Calculated properties

W2ReO9 (Cmmm), +1.5% uniaxial strain along [100], other dimensions held
functional: PET-OMAD-S (machine-learned potential)
strain energy Es: 3.707 meV per atom
axial stress under uniaxial loading (tensile positive): 5.770 GPa

GeSi2 (P-3m1), under biaxial strain of -3.6% in the (0001) plane
functional: PBEsol
strain energy Es: 36.15 meV per atom
average in-plane stress (tensile positive): -7.792 GPa

cubic barium titanium oxide (Pm-3m), +5.4% shear deformation between [001] and [110]
functional: PBE
strain energy Es: 14.38 meV per atom
shear stress: 6.562 GPa

In4S5Se (C2), under biaxial strain of +0.8% in the (010) plane
functional: PBE
strain energy Es: 0.605 meV per atom
average in-plane stress (tensile positive): 0.677 GPa

CdZnSnO4 (cadmium zinc tin oxide) (Pmma), under biaxial strain of +0.8% in the (001) plane
functional: SevenNet-0 (machine-learned potential)
strain energy Es: 0.889 meV per atom
average in-plane stress (tensile positive): 1.328 GPa

umangite (Cu3Se2), under biaxial strain of +1% in the (001) plane
functional: PET-MAD-S 1.6 (machine-learned potential)
strain energy Es: 0.896 meV per atom
average in-plane stress (tensile positive): 0.831 GPa

Ge2As2Te5 (P-3m1), under biaxial strain of -1% in the (0001) plane
functional: LDA
strain energy Es: 1.810 meV per atom
average in-plane stress (tensile positive): -1.036 GPa

ZnCr2O4 (Fd-3m), +2.4% biaxial strain in the (001) plane, other dimensions held
functional: rigid-ion Morse (force field)
remark: not the ground state
strain energy Es: 15.22 meV per atom
average in-plane stress (tensile positive): 9.189 GPa

alpha-lithium metaaluminate, under biaxial strain of +1% in the (0001) plane
functional: SevenNet-0 (machine-learned potential)
strain energy Es: 2.138 meV per atom
average in-plane stress (tensile positive): 4.032 GPa

BaPbZr2O6 (Pmm2), +1.5% biaxial strain in the (001) plane
functional: vdW-DF
strain energy Es: 5.600 meV per atom
average in-plane stress (tensile positive): 3.636 GPa

CdZnSeTe (P3m1), under biaxial strain of -1.5% in the (10-10) plane
functional: PBE
strain energy Es: 3.411 meV per atom
average in-plane stress (tensile positive): -1.183 GPa

Fe-Co-Pd-Ni compound Fe2CoPd2Ni (Amm2), under uniaxial strain of +3% in the [010] direction
functional: EAM (force field)
strain energy Es: 3.055 meV per atom
axial stress under uniaxial loading (tensile positive): 2.706 GPa

In5Al3P7As (Cm), under biaxial strain of +1.5% in the (001) plane
functional: PBEsol
strain energy Es: 3.154 meV per atom
average in-plane stress (tensile positive): 1.414 GPa

CaHfTa2O8 (calcium hafnium tantalum oxide) (P2), under uniaxial strain of -0.8% in the [001] direction
functional: optB88-vdW
strain energy Es: 0.475 meV per atom
axial stress under uniaxial loading (tensile positive): -1.528 GPa

tetragonal tungstic oxide (P4/ncc), under uniaxial strain of -1.5% in the [110] direction
functional: CHGNet 0.3.0 (machine-learned potential)
remark: doubtful
strain energy Es: 4.953 meV per atom
axial stress under uniaxial loading (tensile positive): -4.226 GPa

ZnLa4HgSe8 (zinc lanthanum mercury selenide) (I-4), under biaxial strain of +2% in the (001) plane
functional: PET-OMat-S (machine-learned potential)
strain energy Es: 4.797 meV per atom
average in-plane stress (tensile positive): 1.197 GPa

Ta2NbC3 (Immm), +1.8% shear strain between [100] and [010]
functional: PET-OMat-S (machine-learned potential)
strain energy Es: 1.480 meV per atom
shear stress: 2.417 GPa

SnSi4Ge5 (Cm), under biaxial strain of +3.6% in the (010) plane, other dimensions fixed
functional: PBE
strain energy Es: 28.91 meV per atom
average in-plane stress (tensile positive): 5.039 GPa

Sb4S3Te3 (C2/m), under biaxial strain of +1.5% in the (100) plane
functional: MACE-MPA-0+D3(BJ) (machine-learned potential)
strain energy Es: 2.265 meV per atom
average in-plane stress (tensile positive): 0.837 GPa

SbNbTe4, two-dimensional (2D) nanosheet, uniaxial strain of +3% in the sheet plane, transverse to the shortest primitive vector
functional: PET-OMat-S (machine-learned potential)
strain energy Es: 2.321 meV per atom
uniaxial stress as force per unit width (positive for tension): 0.595 N/m

ZrSi2N4 (Pm), -3.6% uniaxial strain along [010]
functional: PBE
strain energy Es: 17.00 meV per atom
axial stress under uniaxial loading (tensile positive): -12.55 GPa

zinc-blende indium(III) phosphide (F-43m), under biaxial strain of -2% in the (001) plane
functional: GFN1-xTB (tight binding)
strain energy Es: 5.317 meV per atom
average in-plane stress (tensile positive): -1.624 GPa

CaHgOS (P6_3mc), under biaxial strain of -0.8% in the (0001) plane
functional: r2SCAN
strain energy Es: 0.917 meV per atom
average in-plane stress (tensile positive): -0.936 GPa

tin(IV) sulfide (SnS2), two-dimensional (2D) nanosheet, +3% in-plane biaxial strain
functional: PBEsol
strain energy Es: 18.11 meV per atom
mean normal membrane stress (tension positive): 2.315 N/m